Crystal  Space group  System  Theory  Remark  Result  experimental value
SnSiGe<sub>2</sub>  Fmm2, #42  (010)-oriented surface, H-terminated 9.9 Å slab  PBEsol  -  electron affinity 3.92 eV  -
B1 scandium arsenide  -  V<sub>Sc</sub><sup>×</sup> center, 32-atom host supercell  PBE  -  density of states within about 0.4 eV of the Fermi level 0.254 states/eV per atom  -
Li3Sb  Fm-3m  (110) surface, 13.9 Å film  optB88-vdW  -  ionization energy 4.07 eV  Li3Sb (α, Na3As type, P63/mmc): ionisation energy 3.9 eV (photoemissive threshold)
AuBr  -  Te substituting for Br in a sheet, 25% Te  HSE06  doubtful: the cells may differ in a second way, such as a distortion that only some of them made, so their differences needn't come from the stated change  calculated widest gap near the Fermi level 1.753 eV; calculated gap between filled and empty levels 0.000 eV; net spin moment of the cell 0.000 μB; largest spin moment on one atom 0.000 μB  -
indium gallium aluminum phosphide In<sub>2</sub>GaAl<sub>2</sub>P<sub>5</sub>  Cm, #8  Si<sub>P</sub> center (site 3 of 5), 1 of 15 replaced  r2SCAN  -  lattice constant a 6.916 Å; lattice constant b 3.995 Å; lattice constant c 16.49 Å; mean distance from the doped site to its 4 nearest neighbours 2.422 Å; change in volume per atom 0.592 %  -
Ti-Pd-Zn compound TiPd<sub>2</sub>Zn  P4/mmm, #123  Mn<sub>Ti</sub> center, doped with 25% manganese  LAK  -  density of states within about 0.4 eV of the Fermi level 0.522 states/eV per atom; spin polarisation near the Fermi level 14.44 %; net spin moment of the cell 6.014 μB; largest spin moment on one atom 4.161 μB  -
iron nickel sulfide FeNiS<sub>2</sub>  -  free-standing 2D crystal  r2SCAN  doubtful: it includes the strain energy of another functional's geometry  energy of mixing from FeS and NiS as such sheets -72.47 meV/atom  -
TiOBr (titanium oxybromide)  Pmmn, #59  free-standing 2D crystal, thickness 1 layer  LDA  -  density of states within about 0.2 eV of the Fermi level 0.517 states/eV per atom  -
RbNaClI  P4mm, #99  -  HSE06@PBE  -  calculated smallest direct gap 4.724 eV  -
hafnium zirconium oxide Hf<sub>3</sub>ZrO<sub>8</sub>  I-42m, #121  -  PBEsol  -  volume 10.9 Å³/atom  -
lanthanum gold germanide LaAuGe  P6<sub>3</sub>mc, #186  N<sub>i</sub><sup>×</sup> center, 24-atom host supercell  PBE  -  largest shift of a host atom 0.485 Å  -
tungsten molybdenum oxide W<sub>3</sub>MoO<sub>12</sub>  P4mm, #99  Cr<sub>W</sub> center (site 2 of 3), 1 of 6 replaced  PBE  doubtful  lattice constant a 5.294 Å; lattice constant c 8.166 Å; mean distance from the doped site to its 5 nearest neighbours 1.798 Å; change in volume per atom -0.569 %  -